Task: estimate the HSE06 hybrid DFT result for calcium fluoroberyllate (CaBeF4) (I41/a, no. 88) (shear strain of +3.6% between the [110] and [001] directions).
Answer: calculated Eg (direct) 10.36 eV, elastic strain energy 1.862 meV per atom and shearing stress 1.506 GPa